Calculated properties

Task: estimate the r2SCAN result for ZrGa<sub>2</sub> (Cmmm).
Answer: interband ε2 (3 eV) 21 and interband ε2 (5 eV) 11

Task: estimate the r2SCAN result for RhAu2Zn (P4/mmm).
Answer: interband ε2 (3 eV) 14 and interband ε2 (5 eV) 6.4

Task: estimate the r2SCAN result for Ba3Pt7Cu2 (R-3m).
Answer: interband ε2 (3 eV) 11 and interband ε2 (5 eV) 6.5

Q: What does r2SCAN give for Y<sub>2</sub>Ni<sub>12</sub>P<sub>7</sub> (P-6)?
A: The interband ε2 (3 eV) is 11 and the interband ε2 (5 eV) is 6.8.

Q: What does r2SCAN give for CaZn<sub>2</sub>GaSi (I-4m2)?
A: The interband ε2 (3 eV) is 23 and the interband ε2 (5 eV) is 6.4.

Q: What does r2SCAN give for Hf<sub>2</sub>ZrRu<sub>3</sub> (P-3m1)?
A: The interband ε2 (3 eV) is 18 and the interband ε2 (5 eV) is 16.

Q: What does r2SCAN give for Ca<sub>3</sub>Ni<sub>6</sub>IrB<sub>2</sub> (R-3m)?
A: The interband ε2 (0.5 eV) is 65, the interband ε2 (0.75 eV) is 64, the interband ε2 (1 eV) is 36, the interband ε2 (1.25 eV) is 31, the interband ε2 (1.5 eV) is 28 and the interband ε2 (2 eV) is 16.

Task: estimate the r2SCAN result for LiOsO<sub>4</sub> (P2/c).
Answer: interband ε2 (0.5 eV) 17, interband ε2 (0.75 eV) 9.0, interband ε2 (1 eV) 5.6, interband ε2 (1.25 eV) 3.6, interband ε2 (1.5 eV) 1.3 and interband ε2 (2 eV) 0.07